DFT results

## CI₂Y₂, isolated sheet
HISS results
E_vac − E_VBM: 5.94 eV

## Br₂HTl, slab model of the (100) surface, approximately 7 Å thick, indexed in the ordered unit cell, with Cl on the outermost Br sites
DFT (LDA) results
E_vac − E_VBM: 6.40 eV

## Al₂O₇Si₂, slab model of the (010) surface, ca. 12 Å thick, in the ordered crystal's own setting
DFT (PBEsol) results
E_vac − E_VBM: 7.55 eV

## LiHTe [Pmc21], (110) surface, 7.4 Å film
PBEsol+D3(BJ) results
E_vac − E_VBM: 5.13 eV

## tetragonal magnesium copper phosphide (MgCu₄P₂) [P4₂/mnm], (001) slab, t_film = 3.7 Å
HSEsol results
E_vac − E_VBM: 4.74 eV

## monoclinic strontium tungsten oxide (SrWO₄) [P2/c], (010) slab, t_film = 17.3 Å
HISS results
E_vac − E_VBM: 8.80 eV

## orthorhombic sodium indium iodide (NaIn₂I₃) [Immm], (001) slab, t_film = 21.5 Å
DFT (PBEsol) results
E_vac − E_VBM: 4.73 eV

## monoclinic beryllium phosphide (BeP₂) [P2₁/c], (001) slab, t_film = 3.4 Å
DFT (PBEsol) results
E_vac − E_VBM: 5.50 eV

## monoclinic scandium bismuth selenide (ScBiSe₃) [P2₁/m], (010) slab, t_film = 7.9 Å
DFT (PBEsol) results
E_vac − E_VBM: 5.56 eV

## magnesium zirconium nitride (MgZrN₂), slab model of the (001) surface, approximately 11 Å in thickness, {11-20}-oriented in the parent hexagonal frame, cadmium in place of the outermost magnesium
hybrid DFT (HSE06) results
E_vac − E_VBM: 4.34 eV

## monoclinic lead cadmium tin telluride (Pb₃CdSnTe₅) [Cm], (010) slab, t_film = 6.7 Å
vdW-DF2 results
E_vac − E_VBM: 4.95 eV

## monoclinic sodium aluminum selenide (NaAlSe₂) [C2/c], (010) slab, t_film = 13.2 Å
HSEsol results
E_vac − E_VBM: 6.60 eV

## InGa2As2Sb [Cm], (010) surface, 8.4 Å film
optPBE-vdW results
E_vac − E_VBM: 4.99 eV

## BaHgAsF [P4/nmm], (100) surface, 6.7 Å film
TM results
E_vac − E_VBM: 3.43 eV

## Sn2InSbSe5 [Cmc21], sheet, 2 layers
DFT (LDA) results
E_vac − E_VBM: 4.67 eV

## CaPS₃, neutral Ca-site vacancy (VCa) in a sheet, 40-atom supercell
DFT (PBEsol) results
E_vac − E_VBM: 6.66 eV

## orthorhombic Ge₂Se₂SnTe(010) surface [Cmc2₁], t_film = 9.1 Å
DFT (r2SCAN) results
E_vac − E_VBM: 4.63 eV

## monoclinic Br₂I₂In₂Sn(110) surface [C2/m], t_film = 12.4 Å
hybrid DFT (HSE06) results
E_vac − E_VBM: 5.87 eV

## ClOSc, isolated sheet
mTASK results
E_vac − E_VBM: 9.03 eV

## magnesium tantalum nitride (Mg₂TaN₃), slab model of the (100) surface, approximately 10 Å in thickness, {11-20}-oriented in the parent hexagonal frame, calcium in place of the outermost magnesium
HISS results
E_vac − E_VBM: 3.78 eV

## monoclinic K₂PbSeTe(010) surface [P2₁/m], t_film = 13.5 Å
DFT (r2SCAN) results
E_vac − E_VBM: 4.12 eV

## silver ruthenium bromide (Ag₂RuBr₆), neutral Ag-site vacancy (VAg) in a sheet, 36-atom supercell
HSE12s results
remark: doubtful
E_vac − E_VBM: 6.98 eV

## hexagonal cesium vanadium iodide (CsVI₃) [P6₃/mmc], (101̄0) slab, t_film = 13.8 Å
hybrid DFT (HSE06) results
remark: not the ground state
E_vac − E_VBM: 5.09 eV

## orthorhombic lithium oxide (LiO₂) [Pbca], (001) slab, t_film = 11.0 Å
DFT (PBEsol) results
E_vac − E_VBM: 4.84 eV

## rhombohedral ordered Cd₀.₈Zn₀.₂S₀.₂Se₀.₈(112̄0) surface [R3m], t_film = 8.4 Å
r2SCAN+D3(BJ) results
E_vac − E_VBM: 6.02 eV

## orthorhombic ordered HgSe₀.₅Te₀.₅(100) surface [Pmn2₁], t_film = 4.5 Å
DFT (PBEsol) results
E_vac − E_VBM: 5.17 eV

## Cd5S4Se [R-3m], (11-20) surface, 7.7 Å film
DFT (r2SCAN) results
E_vac − E_VBM: 5.36 eV

## orthorhombic yttrium scandium indium nitride (YScInN₃) [Pmmn], (010) slab, t_film = 9.4 Å
DFT (PBEsol) results
E_vac − E_VBM: 3.91 eV

## NaGaAs [C2/m], (001) surface, 14.2 Å film
LAK results
E_vac − E_VBM: 3.06 eV

## monoclinic tantalum tungsten molybdenum sulfide (Ta₂W₂MoS₁₀) [Cm], isolated sheet, 1 layer thick
HISS results
E_vac − E_VBM: 6.36 eV

## ordered W₀.₅Mo₀.₅S₁.₅Se₀.₅, isolated sheet
hybrid DFT (HSE06) results
remark: doubtful
E_vac − E_VBM: 5.91 eV

## rhombohedral BrHSZr [R3m], isolated sheet, 2 monolayers
vdW-DF3-opt1 results
remark: doubtful
E_vac − E_VBM: 6.86 eV